First-principles data

Within r2SCAN+rVV10, the etch step (*O)SiF3 + CF2(g) → SiF3-CF2-*O (CF2 inserting into the Si-O back bond; once the site has reacted with 2 HF) on α-cristobalite SiO2(101) with 4.9 single silanols per nm² (1.63 nm² cell) (remark: this method missed its lab check on barriers) is found to have an activation barrier (from the adsorbed state) of 0.72 eV, a transition-state energy (relative to the separated reactants) of 0.31 eV and a reverse barrier of 1.20 eV. the gas-phase dissociative electron attachment e⁻ + NiPr → iPr⁻ + N (parent molecule: isopropylnitrene) was studied in PBE0-D3(BJ)//ωB97X-D3(BJ) (remark: not checked against measurements), where its thermochemical threshold energy at 0 K equals 3.58 eV. Within ωB97X-D3(BJ), gaseous RuCpCl(CO)2⁻ (doublet, anion of: dicarbonylchloro(cyclopentadienyl)ruthenium) is found to have a shortest Ru-C distance (center to ligand) of 1.851 Å, a longest Ru-C distance (center to ligand) of 2.399 Å, a Ru-Cl distance of 2.736 Å, a C-Ru-C angle of 90 degrees, a C-Ru-Cl angle of 91 degrees and a C-Ru-Cp angle of 132 degrees. Within DFT (LDA), polar orthorhombic (Pca21) ZrO2 with Al on 6.25% of the cation sites and Ta on 6.25% of the cation sites (ε_biax = -2%, (001) film, one Zr28Al2Ta2O64 SQS, monodomain, axes: 1 long, 3 along P (P = 0 in fluorite)) (remark: not checked against measurements) is found to have a piezoelectric constant e31 of -1.02 C/m², a piezoelectric constant e32 of -2.05 C/m², a piezoelectric constant e15 of -0.09 C/m² and a piezoelectric constant e24 of 0.88 C/m². missing O atom near the interface of a Si4O5N2 film on Si(001) (2.8 Å from interface 1 in a-Si4O5N2, coordinated by 2 Si) was studied in HISS (remark: one site in one model; shallow levels aren't counted; includes a wider rearrangement of the stack), where its stable charge across the gap of Si equals 0.00 e. The removal of one surface atom as CF(g) on bare 2×1-reconstructed diamond(100), dimers symmetric, following fluorine adsorption to 15.8 × 10¹⁴ cm⁻² (in-plane supercell area: 1.01 nm2) was studied in RPBE//r2SCAN+rVV10 (remark: not checked against measurements; an upper bound; r2SCAN+rVV10's magnetism here may be an artefact), where its removal energy (at the easiest site found, with any ligands taken from the surface) equals 7.43 eV. Within r2SCAN+rVV10, the reaction NH2* → NH* + H* (ligand's decomposition on a metal; following NH3 → NH2* + H) on clean Ru(0001) (1.01 nm² simulation cell) is found to have a N-H distance at the transition state (a bond that the reaction breaks) of 1.35 Å and a lower bound on the transition state's imaginary frequency of 1126 cm-1. Within rev-vdW-DF2, the reaction AlH2(EtCp)* → AlH2* + (EtCp)* on Al/Co-terminated CoAl(110) (remark: the saddle has no imaginary mode on a rigid slab) is found to have a Al-C distance in the transition state (breaking bond) of 3.06 Å, a net Bader charge on the adsorbate in the transition state of -0.44 e and a zero-point correction to the forward barrier of -0.01 eV.